Simulation summary

Task: estimate the HSE06 on r²SCAN geometries result for an O atom (neighbours Ga at 1.86 Å (which has 4 O), Ga at 1.88 Å (4 O), Zn at 1.98 Å (4 O); 2.56 Å from the defect) at interstitial H (charge -1; as H on metal; nearest metals Ga at 1.6 Å, Ga at 2.1 Å, Zn at 3.3 Å, In at 3.3 Å and Ga at 3.3 Å) in amorphous InGaZnO4 (remark: such values missed their lab check; a learned potential made the glass; usually not the lowest form at this charge; the sign means little, as η is near 1).
Answer: ¹⁷O quadrupolar coupling constant C_Q 5.37 MHz and EFG tensor asymmetry 0.88